Crystal, Space group, System, Method, Remark, Result
hexagonal MoN₃Ta₂, P6̄2m, interstitial hydrogen atom, r2SCAN, -, H–host binding energy for a single guest atom -1.51 eV; excess volume of the cell with one added H atom over the pristine cell 3.2 Å³; change in total cell magnetisation on addition of one hydrogen atom 0.00 Bohr magnetons
orthorhombic Si₄TcV, Cmmm, interstitial hydrogen atom, r2SCAN, -, H–host binding energy for a single guest atom -1.37 eV; excess volume of the cell with one added H atom over the pristine cell 3.3 Å³; change in total cell magnetisation on addition of one hydrogen atom 0.00 Bohr magnetons
HfBe2C2, P-3m1, interstitial H, r2SCAN, -, H–host binding energy for a single guest atom -1.26 eV; excess volume of the cell with one added H atom over the pristine cell 2.2 Å³; change in total cell magnetisation on addition of one hydrogen atom 0.00 Bohr magnetons
Co3Sn7, Im-3m, interstitial H, r2SCAN, in a cell of 20 atoms, H–host binding energy for a single guest atom -0.61 eV; excess volume of the cell with one added H atom over the pristine cell 6.7 Å³
B4AsP3, P-43m, interstitial H, r²SCAN+rVV10, may include the filling of a band, H–host binding energy for a single guest atom -2.35 eV
SrB4O7, C2, interstitial H, r2SCAN, -, H–host binding energy for a single guest atom -3.35 eV; excess volume of the cell with one added H atom over the pristine cell 5.4 Å³; change in total cell magnetisation on addition of one hydrogen atom 1 Bohr magnetons
Pb3InTe4, Pm-3m, interstitial H, r2SCAN, -, H–host binding energy for a single guest atom -0.54 eV; excess volume of the cell with one added H atom over the pristine cell 19.5 Å³; change in total cell magnetisation on addition of one hydrogen atom 0.00 Bohr magnetons
monoclinic N₄₃Zr₃₂, C2/m, interstitial hydrogen atom, r2SCAN, -, H–host binding energy for a single guest atom 2.04 eV; excess volume of the cell with one added H atom over the pristine cell 1.9 Å³; change in total cell magnetisation on addition of one hydrogen atom 0.00 Bohr magnetons